CsCuO2 (space group Cmcm) by DFT-r2SCAN → lattice thermal conductivity along a at 300 K by the Boltzmann equation in r2SCAN 1.04 W/(m K), lattice thermal conductivity along b at 300 K by the Boltzmann equation in r2SCAN 1.15 W/(m K), lattice thermal conductivity along c at 300 K by the Boltzmann equation in r2SCAN 11.67 W/(m K), free path beyond which half of the heat is carried at 300 K by the Boltzmann equation in r2SCAN 7.8 nm, mean lattice thermal conductivity with one isotope of each element at 300 K by the Boltzmann equation in r2SCAN 4.71 W/(m K), share of the heat-carrying phonons' scattering that is by four-phonon collisions at 300 K by the Boltzmann equation in r2SCAN 18.8 %
orthorhombic ZnGeN2 (space group Pna21) by DFT-r2SCAN → lattice thermal conductivity along a at 300 K by the Boltzmann equation in r2SCAN 61.88 W/(m K), lattice thermal conductivity along b at 300 K by the Boltzmann equation in r2SCAN 63.81 W/(m K), lattice thermal conductivity along c at 300 K by the Boltzmann equation in r2SCAN 66.16 W/(m K), free path beyond which half of the heat is carried at 300 K by the Boltzmann equation in r2SCAN 466.9 nm, mean lattice thermal conductivity with one isotope of each element at 300 K by the Boltzmann equation in r2SCAN 69.02 W/(m K), share of the heat-carrying phonons' scattering that is by four-phonon collisions at 300 K by the Boltzmann equation in r2SCAN 3.8 %